DFT results

| Formula | Space group | Case | Functional | Remark | Result |
|---|---|---|---|---|---|
| hydroxylated monoclinic HfO2(-111), with 2.3 terminal OH and 2.3 bridging OH per nm² | - | reaction O-H* + O-Zr(NMe2)3* → (O)2Zr(NMe2)2* + HNMe2 (later ligand exchange; following O-H* + Zr(NMe2)4 → O-Zr(NMe2)3* + HNMe2; the grafted Zr is bonded to two O of the surface), 1.31 nm² cell | transition-state theory on r²SCAN+rVV10 | this method missed its lab check on barriers; the products lie above the transition state | log10 of the rate constant of crossing the barrier in s⁻¹ (100 °C) -3.2; log10 of the rate constant of crossing the barrier in s⁻¹ (200 °C) 0.0; log10 of the rate constant of crossing the barrier in s⁻¹ (300 °C) 2.1; log10 of the rate constant of crossing the barrier in s⁻¹ (400 °C) 3.6 |
| substitutional Cl on the O site in amorphous In-Ga-O (In:Ga = 1:2) | - | - | HSE06 (relaxed in HSE06) | a learned potential made the glass; not checked against measurements | standard deviation over sites of the Fermi level, counted upwards from the conduction band minimum, at which the ion takes two electrons and parts into a neutral O vacancy and a distant ion (charge +1) 0.38 eV |
| Mo(C6H6)(CO)3 adsorbed on Mo(110) precovered with 9.1 CO per nm² | - | 1.75 nm² cell | rev-vdW-DF2 | - | net Bader charge on the adsorbate -2.07 e; work function change on adsorption -1.03 eV; highest harmonic wavenumber of the adsorbate 3128 cm-1 |
| β-Si<sub>3</sub>N<sub>4</sub> (0001) surface without adsorbates | - | Ru atom (bonded to 7 C, and to N and Si of the surface) of intact adsorbed RuCp2, coverage 0.67 per nm² | r²SCAN on r²SCAN+rVV10 geometries | the surface is metastable, as it has a lower form; partly dissociated, with a bond stretched by over 18%; less sure, as electrons probably drifted into a level that the hole pulls down | Bader charge of Ru (with the core hole, counting its charge) 0.11 e; adsorbate's gain of Bader electrons with the core hole (which overstates the charge transfer) 0.56 |
| aqueous conversion of [Mg(C6H4O2)(OH)(H2O)2]⁻ (trigonal bipyramidal, singlet, ligand bound by 2 phenolic O) to [Mg(C6H4O2)(OH)(H2O)4]⁻ (octahedral, singlet, ligand bound by 1 phenolic O) | - | balanced by liquid water; ligand, in any protonation state: catecholate | LC-ωPBE-D3(BJ)/SMD//B3LYP-D4 with no outer waters | not checked against measurements | standard Gibbs energy change at 25 °C 35.5 kJ/mol |
| h-boron nitride | P6<sub>3</sub>/mmc, no. 194 | complex of oxygen substituting for nitrogen and nitrogen on the boron site (ON–NB), at the measured lattice, charge -1, atom: O with 2 B at 1.37 Å, part of the defect | HSE06 ΔSCF on r²SCAN geometries | such values missed their lab check | core-level O 1s binding-energy shift (relative to O on N's site at charge +1) -5.17 eV |
| oxygen vacancy with 2 added hydrogen atoms near the interface of Al<sub>2</sub>O<sub>3</sub> on Ga-terminated GaAs(001) | - | 0.1 Å into the amorphous Al2O3 from interface 1, the upper cation-terminated (001) face of GaAs against Al2O3 | DFT-HSE06 | one site in one model | net spin moment (charge state -2) 0.00 μB |
| monoclinic zirconium(IV) oxide | P2<sub>1</sub>/c, no. 14 | platinum substituting for zirconium (PtZr), net spin 2 μB at charge +2 and 1 μB at charge +1 | DD-r²SCAN | the same atoms are lower as another defect; the host also self-traps holes; such values missed their lab check | vertical photoionization energy (hole release from charge +2) 1.46 eV |
| chlorinated rutile TiO2(110), with 2.6 terminal Cl and 2.6 bridging Cl per nm² | - | recoil ejection of Cl from the surface, kick along the outward normal to the Cl atom, which has 1 Cl-Ti bond to the surface and is outermost, 1.15 nm² cell at 0 K | PBEsol on r²SCAN geometries | not checked against measurements | frozen-atom removal energy (to take neutral Cl far away with every atom frozen) 4.28 eV |
| hydroxylated MgO (111) at a bridging-OH coverage of 13.1 per square nanometre | - | etch step *Mg + *OH + HF(g) → *Mg-F + H2O(g) (HF turning OH into H2O), 0.91 nm² cell | r²SCAN+rVV10 | - | zero-point correction to the adsorption energy before reaction 0.06 eV; zero-point correction to the reaction energy (from the separated reactants to the separated products) 0.02 eV |
| zincblende indium monophosphide | - | complex of interstitial hydrogen and silicon substituting for indium (H<sub>i</sub>–Si<sub>In</sub>), charge +1, spin 1/2, about C3v symmetry, nucleus: In with 4 P at 2.55 to 2.56 Å, 6.23 Å from the atom with the most spin, mean of 3 alike | r²SCAN on HSE06 geometries | this charge is never the stable one | net spin on the atom (in its Voronoi cell) 0.004 electrons |
| gas-phase dissociative ionization e⁻ + NbCl5(NHMe2) → NbCl5⁺ + HNMe2 + 2 e⁻ | - | - | ωB97M-V//ωB97X-D3(BJ) | not checked against measurements | thermochemical threshold energy at 0 K 11.42 eV |
| amorphous ternary oxide containing indium and gallium in a mole ratio of 3 to 1 | - | In atom (with a share of the trapped electrons; neighbours O at 2.10, 2.15 and 2.24 Å; nearest metal In at 2.95 Å; 3.26 Å from the defect) at interstitial H (charge -1; as a hydroxyl; nearest metals Ga at 2.3 Å, In at 2.7 Å, In at 2.8 Å, In at 2.9 Å and In at 3.1 Å) | DFT-r2SCAN | such values missed their lab check, which had only other elements; a learned potential made the glass; metals trap two of the electrons, and in HSE06 such forms are almost never as stable as charge +1; includes a lasting rearrangement of the glass | quadrupole coupling C_Q of ¹¹⁵In -273 MHz; field-gradient asymmetry η 0.86 |
| amorphous ternary oxide containing indium and gallium in a mole ratio of 2 to 1 | - | O atom (of a hydroxyl; neighbours In at 2.13 Å (which has 6 O), In at 2.29 Å (6 O), In at 2.31 Å (5 O); H at 0.989 Å; 0.99 Å from the defect) at interstitial H (charge +1; as a hydroxyl; nearest metals In at 2.3 Å, In at 2.6 Å, In at 2.7 Å, In at 2.7 Å and Ga at 3.0 Å) | DFT-r2SCAN | such values missed their lab check; a learned potential made the glass; the sign means little, as η is near 1 | quadrupole coupling C_Q of ¹⁷O -4.18 MHz; field-gradient asymmetry η 0.96 |
| initially bare Cu(111), after adding 9.1 Cl per nm² | - | one impact of a neutral 15 eV Ar atom, incident along the normal, aimed at a point 0.1 Å from the middle of the widest gap between the top atoms, on a line that passes 0.09 Å from Cu 0.5 Å below the top and 1.39 Å from Cu 2.5 Å below the top, slab at 0 K, depths below the host's highest atom, negative above it | r²SCAN molecular dynamics | one trajectory, not a mean | kinetic energy of the projectile (at 79.6 fs) 2.43 eV; kinetic energy of the projectile (at 98.3 fs) 2.58 eV; kinetic energy of the projectile (at 116.6 fs) 2.64 eV; kinetic energy of the projectile (at 134.8 fs) 2.64 eV |
| ZnO in the flat-layer P6_3/mmc-type hexagonal structure (planarity imposed), with Li on 16.7% and Y on 16.7% of cation sites | - | stress-free, one quasi-random Zn32Li8Y8O48 cell | HSE06 on r²SCAN+rVV10 geometries | not checked against measurements | energy relative to the wurtzite phase 71.6 meV per formula unit |
| water-induced splitting of the Si–N linkage of Si(OH)<sub>3</sub>-NHSiH<sub>3</sub> (a molecular model of silicon nitride) in aqueous media | - | no further explicit waters, etchant at 1 mol/L, direct path with no adduct | ωB97M-V/SMD//B3LYP-D4 | this method missed its lab check; ωB97M-V's Si-N barriers are far below those from measured etch rates | Gibbs energy barrier at 25 °C (largest rise from the reactants or any minimum reached first) 123.5 kJ/mol; log10 of the Eyring rate per bond in s⁻¹ (25 °C, in pure water) -8.8 |
| clean Pd(111) | - | reaction MoCl5 → MoCl4* + Cl* (dissociative adsorption), 1.05 nm² cell | r²SCAN+rVV10 | this method missed its lab check on barriers; r2SCAN+rVV10's magnetism here may be an artefact | activation barrier (from the adsorbed state) 0.13 eV; transition-state energy (relative to the separated reactants) -3.78 eV; reverse barrier 0.19 eV |
| monoclinic HfO<sub>2</sub>(010) slab contacted on both sides by TiN(001), with a surplus of 7.5 O atoms nm⁻² | - | added O atom (bonded to 4 Ti at 2.01 to 2.31 Å; 0.3 Å into the electrode from the electrode's outer plane) at O on N's site (0.3 Å into the electrode from the electrode's outer plane) in a stack | PBEsol ΔSCF on r²SCAN geometries | atoms' shifts narrowly missed their lab check; one small model of the interface | core-level O 1s binding energy (from the Fermi level, calibrated to one measured line) 530.28 eV |
| 2×1-reconstructed diamond(001) surface, otherwise fully H-terminated | - | reaction PH2* → PH* + H* (decomposition of an adsorbed fragment; the group's H moves to a surface C atom that is bonded to its site) at the two atoms of one dimer (C-PH2 and bare C), 1.01 nm² cell | ωB97M-V//r²SCAN+rVV10 | r2SCAN+rVV10 missed its lab check on barriers | activation barrier 0.81 eV; reverse barrier 1.90 eV |
| gaseous RhCl(CO)2 | - | 10 Pa in 100 Pa of N2 | PBE0-D3(BJ) | not checked against measurements | log10 of the equilibrium fraction of formula units that are monomers (100 °C) -10.0; log10 of the equilibrium fraction of formula units that are monomers (200 °C) -6.4; log10 of the equilibrium fraction of formula units that are monomers (300 °C) -4.0; log10 of the equilibrium fraction of formula units that are monomers (400 °C) -2.3 |
| Ti2CN | I41/amd | Pt migration by the vacancy mechanism, an ordered alloy, on Ti's site, paired with a vacancy of Ti | DFT-r2SCAN | not checked against measurements | solute-vacancy binding energy (positive if they attract) 0.55 eV |
| 4H-SiC | P63mc | Al on Si's site next to Al on Si's site, on the quasi-cubic site of Si and the quasi-cubic site of Si, net spin 2 μB at charge 0 and 1 μB at charge -1, in a metastable form at charge -1 | HISS | the spin is unsure; such values missed their lab check | effective phonon energy (charge 0, along the 0/-1 configuration coordinate) 45 meV; relaxation energy (charge -1, from the geometry of charge 0) 0.38 eV; Huang Rhys factor (charge -1, from the geometry of charge 0) 4.9; effective phonon energy (charge -1, along the 0/-1 configuration coordinate) 71 meV; emission width at 0 K (electron capture at charge 0) 0.47 eV |
| interstitial F in amorphous In-Zn oxide (In:Zn = 1:3) | - | charge -1, as a fluoride ion, with F bonded to Zn at 2.03 Å, Zn at 2.05 Å | DFT-r2SCAN | a learned potential made the glass | highest harmonic wavenumber of the defect's atoms, with the host held 342 cm-1; Bader charge of that F -0.80 e |
| clean Ru(0001) | - | band of the Ru-C stretch of CH bonded to two C and Ru (mixed with the Ru-N stretch of NH bonded to C and Ru; the lower in wavenumber of 2 such; one mode per cell) at the reacting site after the step aniline → NHPh* + H* (aniline dissociates at a bond to H), 1.0 nm² cell | r²SCAN+rVV10 | not checked against measurements; the product may have lower forms | infrared intensity (per cell, field normal to the surface) 2.1 km/mol |
| gas-phase oxidative addition Ru(Me-amd)2(CO) + N2H4 → Ru(Me-amd)2(NH2)2(CO) | - | Me-amd: N,N'-dimethylacetamidinate | transition-state theory with Eckart tunneling on ωB97M-V//ωB97X-D3(BJ) | this method missed its lab check on rates; spin-contaminated; may be far slower at low pressure | log10 of the rate constant in cm³ molecule⁻¹ s⁻¹ (100 °C, high-pressure limit) -37.1; log10 of the rate constant in cm³ molecule⁻¹ s⁻¹ (200 °C, high-pressure limit) -32.5; log10 of the rate constant in cm³ molecule⁻¹ s⁻¹ (300 °C, high-pressure limit) -29.3; log10 of the rate constant in cm³ molecule⁻¹ s⁻¹ (400 °C, high-pressure limit) -27.0 |
| homogeneous gas reaction in which AlH<sub>2</sub>Cl and SiH<sub>4</sub> swap ligands to yield AlH<sub>3</sub> and SiH<sub>3</sub>Cl | - | - | PW6B95-D3(BJ)//ωB97X-D3(BJ) | not checked against measurements | reaction enthalpy at 298 K 77.3 kJ/mol |
| (32-54) twin boundary of TaN with the WC structure | - | - | LDA + Landauer transport | the same calculation in r2SCAN missed its lab check on pure metals' clean boundaries; sensitive to the cell, as the crystal has few channels; its magnetic state is unsure | specific resistance of one spin channel alone (spin up) 64.9 fΩ m²; specific resistance of one spin channel alone (spin down) 64.9 fΩ m² |
| O interstitial in amorphous Ga-Zn-O (Ga:Zn = 5:1) | - | at a site where it rests at charge 0 as a peroxide ion, with O bonded to Ga at 2.00 Å, Zn at 2.32 Å, and O bonded to Ga at 1.89 Å, Ga at 1.93 Å, Fermi level at the conduction band minimum, against ½O2 | DFT-HSE06 | a learned potential made the glass; not checked against measurements, and a related check on crystals missed; one site in one model | formation energy (charge -2) -2.56 eV |
| Ge(001)-2×1 with adsorbed H on all spectator sites | - | band of the umbrella of GeH3 bonded to Ge (2 modes per cell) at the reacting site after the step Ge2H6(g) → GeH3* + GeH3* (at the two atoms of one dimer (bare Ge and bare Ge)), 2.6 nm² cell | rev-vdW-DF2 | not checked against measurements; the product may have lower forms | infrared intensity (per cell, field normal to the surface) 170 km/mol |
| bare β-Ga2O3(010) | - | surface Ga atom (bonded to 3 O, and to O of the adsorbate; 0.4 Å below the adsorbate-free surface's top heavy atom) beside intact adsorbed acetic acid, coverage 0.73 per nm² | HSE06 ΔSCF on r²SCAN+rVV10 geometries | its lab check passed, but had no case like this; the surface is metastable, as it has a lower form; at best metastable, as a reacted form is lower; a bond of the surface opens | core-level Ga 2p3/2 binding-energy shift (relative to the substrate's own line) 0.23 eV |
| HfZrO4 | Pc | F on O's site next to Y on Hf's site, polar orthorhombic phase, Hf and Zr in alternate (001) planes, charge -1, spin 1/2, on the O site with 1 Hf and 2 Zr at a mean 2.11 Å, about C1 symmetry, nucleus: Y with 7 O at 2.15 to 3.00 Å and 1 F at 2.32 Å, part of the defect, 3.9 Å from the atom with the most spin | PBEsol on HSE06 geometries | hardly checked against measurements for such a metal; this charge is never the stable one; the isotropic part lacks core polarization | isotropic ⁸⁹Y hyperfine coupling a 0.03 MHz; axial ⁸⁹Y hyperfine coupling b (A∥ = a + 2b) -0.07 MHz |